Within rev-vdW-DF2, the band of the Si-O stretch of O bonded to Al and Si (mixed with the Al-O stretch of O bonded to Al and Si; one mode per cell) at the reacting site after the step O-H* + SiMe3(NMe2) → O-SiMe3* + HNMe2 on hydroxylated α-Al₂O₃(11̄02) surface with 4.1 terminal and 4.1 bridging OH groups per nm² (1.2 nm² cell) (remark: such values missed their lab check in r2SCAN+rVV10; the product may have lower forms) is found to have a ν̃_harm of 932 1/cm.
The band of the antisymmetric Si-H stretch of SiH3 bonded to Si (4 modes per cell) at the reacting site after the step Si2H6(g) → SiH3* + SiH3* (at two neighbouring top atoms (bare Si and bare Si)) on otherwise hydrogen-covered silicon (111) face (1.2 nm² cell) was studied in rev-vdW-DF2 (remark: the product may have lower forms), where its average bond length for the stretching mode equals 1.497 angstrom.